Calculated properties

According to r2SCAN meta-GGA, Y4InSn3 (space group Pmm2) has an unscreened Drude ħω_p of 3.29 eV, a lowest of the three principal unscreened plasma energies of 2.07 eV, a lowest bulk plasmon energy of 13.32 eV, a percentage of solar radiation absorbed by an opaque slab of 53 %, a visible light transmission (VLT) through a 10 nm film of 31 % and an energy width ΔE of the hyperbolic window of 0.00 eV.
At the r2SCAN meta-GGA level, Hf3 O1 (space group P6$_3$22, No. 182) shows an unscreened Drude ħω_p of 2.78 eV, a lowest of the three principal unscreened plasma energies of 2.01 eV, a lowest bulk plasmon energy of 14.45 eV, a percentage of solar radiation absorbed by an opaque slab of 49 %, a visible light transmission (VLT) through a 10 nm film of 26 % and an energy width ΔE of the hyperbolic window of 0.00 eV.